Simulation summary

compound & symmetry & functional & result \\
\hline
Zn3MoO6 & R3 & DFT-r2SCAN & density 5.82 g/cm³; energy above competing phases 118 meV/atom; cohesive energy 4.44 eV/atom \\
Pt$_2$TiGe & P6$_3$/mmc & DFT-r2SCAN & density 13.17 g/cm³; energy above competing phases 135 meV/atom; cohesive energy 5.72 eV/atom; states at Fermi level 0.78 per eV per atom \\